- Ge5SiN8 [I-4], Bi substituting for Ge (site 2 of 2), 1 in 10: PET-OMat-S (machine-learned potential) substitution energy E_sub 4.4 eV
- GeSi2N4 [P2_1/m, No. 11], (010) face, 5.9 Å film: r2SCAN IP 6.4 eV
- ZnSnO3 [C2/m, No. 12], (001) face, 15.3 Å film: r2SCAN EA 6.0 eV
- Hf2ZrCN2 [Imm2], neutral C vacancy, 30-atom cell: PBE mean radial displacement of the defect's first coordination shell (positive outward) 0.082 Å, maximum atomic displacement in the host lattice 0.097 Å
- CaN2 [I4/mmm]: PET-OMat-S (machine-learned potential) ΔEf -0.6 eV per atom
- LaAu [Cmcm, No. 63], substitutional Y on the La site (Y(La)), 1 in 12: PET-OMat-S (machine-learned potential) substitution energy E_sub 0.0 eV
- Bi2Sb2S3Te2Se [Cm], sheet, 2 layers: SevenNet-l3i5+D3(BJ) (machine-learned potential) energy of cleavage 0.5 J/m2
- PdAuSn8 [C222], (100) surface, 9.9 Å film: PBE E_vac − EF 4.2 eV
- ZnTe [I-4m2, No. 119], neutral Te self-interstitial (Te(i)), under +1.2% of biaxial strain in the (001) plane, 32-atom cell: PBEsol+D3 computed largest energy gap near the Fermi level 0.848 eV, computed occupied-unoccupied gap 0.848 eV [observed: undoped ZnTe (phase not stated): band gap = 2.25 eV (direct, mainly room-temperature values)]
- BaSrTiHfO6 [I-4], (100) surface, 5.7 Å film: PBEsol computed minimum vertical band gap 3.618 eV
- TaCo3 [R-3m, No. 166], (0001) face, 4.1 Å film: r2SCAN DOS within ~0.2 eV of EF 0.695 states/eV per atom, spin polarisation near the Fermi level -64.32 %, maximum site-projected spin moment 1.234 μB
- BaWO4 [I4_1/amd, No. 141], (110) face, 11.3 Å film: PBE computed band gap 4.2 eV